Computed values

Task: estimate the vdW-DF2 result for benzene adsorbed on bare Rh(111) (coverage 1.01 per nm², intact) (remark: the same calculation in r2SCAN+rVV10 missed its lab check).
Answer: E_slab+ads − E_slab − E_ads,free -0.80 eV

Q: What does r2SCAN ΔSCF on r2SCAN+rVV10 geometries give for a surface Ti atom (bonded to 8 Si, and to O of the adsorbate; level with the adsorbate-free surface's top heavy atom; one of 2 alike) beside intact adsorbed HCOOH on bare C54-TiSi2(001) (coverage 0.64 per nm²) (remark: its lab check passed, but had no case like this; the thin slab distorts; the surface is metastable, as it has a lower form)?
A: The Ti 2p3/2 binding energy shift relative to the substrate peak is 0.55 eV, the Ti 2p3/2 core-level shift excluding final-state screening, relative to the same line of the substrate is 0.89 eV and the final-state contribution to the Ti 2p3/2 core-level shift relative to the substrate peak is -0.34 eV.

Task: estimate the r2SCAN+rVV10//rev-vdW-DF2 result for Al–Cp bond cleavage in adsorbed Al(N(CH3)2)(Cp) that leaves both Al(N(CH3)2) and Cp bound to Al/Rh-terminated RhAl(110) (remark: the same calculation in rev-vdW-DF2 missed its lab check; no saddle, and the path may rise further; the top lies below the separated reactants or products).
Answer: energy barrier of the proposed pathway from the adsorbed reactant -0.14 eV

Task: estimate the HSE06 result for hydrogen interstitial defect in amorphous In-Ga-Zn oxide of metal composition In:Ga:Zn = 4:1:1 (28 sampled sites that can trap electrons, Fermi level at the conduction band minimum) (remark: a learned potential made the glass).
Answer: proportion of sites with a stable charge of +1 100 %

Task: estimate the ωB97M-V on a saddle from the learned potential OrbMol-v2 result for the gas-phase insertion pathway from ScCl3 + SiF2 to Sc(SiClF2)Cl2 (remark: not checked against measurements; DFT didn't confirm this saddle).
Answer: ΔE_el(separated reactants → TS) for step 2 of 2 on the singlet potential energy surface -93.2 kJ/mol

Task: estimate the rev-vdW-DF2 result for SiF3 on Si-terminated CoSi2(111).
Answer: q_ads (Bader) -0.15 e, work function shift on adsorption at 1 adsorbate per 1.12 nm² 0.63 eV and wavenumber of the stiffest harmonic adsorbate mode 847 cm⁻¹

Task: estimate the HSE06 on r2SCAN+rVV10 geometries result for Ce-doped monoclinic HfO2 (P21/c) with 12.5% of cation sites substituted (clamped to the polar phase's (001) plane at 0% biaxial strain, in its own lowest orientation, one quasi-random Hf28Ce4O64 cell) (remark: not checked against measurements).
Answer: calculated energy band gap (counting any defect levels) 4.05 eV

Task: estimate the HSE06 on r2SCAN geometries result for β-Ga2O3 (C2/m) with Al on 8.33% of the Ga sites (3.2×10²¹ cm⁻³) (periodic array of neutral dopants, site beside 6 O, at the undoped r2SCAN lattice, site symmetry m, no spin-orbit coupling) (remark: not checked against measurements; another form is close in energy, and other methods may prefer it).
Answer: doped-to-undoped conduction band velocity ratio at the filling level for one electron per dopant, corrected for supercell band folding 0.98, Bloch spectral weight of the unfolded CB where E_F would lie if each dopant donated one electron 98 %, site-projected CB weight on Al (at the filling level for 1 electron/dopant) 1.2 % and projected weight of the undoped conduction band on the atom to be replaced, at the level one electron per dopant would reach 4.1 %

Q: What does r2SCAN molecular dynamics give for the C primary knock-on atom (PKA) in cubic SiC (silicon carbide) (F-43m) (bonded to 4 Si, 184-atom cell at 0 K, kicked along [0.32 -0.48 1], 26° from pointing at a bonded neighbour, on a line that passes 0.8 Å from the Si atom 1.7 Å ahead, one trajectory after a recoil of 39.1 eV)?
A: The ΔE_pot at 270.98 fs (relative to the pristine crystal) is 20.40 eV.

Task: estimate the r²SCAN result for an In atom (bonded to 5 O; 2.96 Å from the defect) at an O vacancy holding one H (charge +1; as H on metal; the missing O was bonded to 4 In; nearest metals In at 2.0 Å, In at 2.5 Å, In at 2.6 Å, In at 3.0 Å and In at 3.7 Å) in am-In2O3 (remark: such values missed their lab check, which had only other elements; a learned potential made the glass).
Answer: C_Q(¹¹⁵In) 308 MHz and quadrupole asymmetry parameter η 0.34

Q: What does r2SCAN+rVV10 give for a shorted metal-ferroelectric-metal structure of Pca2_1 Hf0.5Zr0.5O2(111) with Ru(0001) as top and bottom electrodes (10 cation planes thick, ordered alloy, hcp Ru strained to fit the film, abrupt single-domain model, polarization counted from cubic fluorite, at the interface that the polarization points toward) (remark: not checked against measurements)?
A: The number of contacts per unit area between film O and electrode Ru atoms is 6.6 per nm², the closest O(film)···Ru(electrode) contact is 2.04 angstrom, the mean contact distance d(O_film–Ru_electrode) is 2.08 angstrom, the number of contacts per unit area between film Zr and electrode Ru atoms is 17.7 per nm², the closest Zr(film)···Ru(electrode) contact is 2.95 angstrom and the mean contact distance d(Zr_film–Ru_electrode) is 3.40 angstrom.

Q: What does LAK on r2SCAN geometries give for silicon-doped germanium (Fd-3m) with a substitutional dopant concentration of 3.4×10²⁰ cm⁻³ (0.781 at.%) (periodic array of neutral dopants, at the undoped r2SCAN lattice, no spin-orbit coupling, conduction band edge taken at L) (remark: not checked against measurements)?
A: The number of itinerant carriers in the host bands per dopant is 0.00.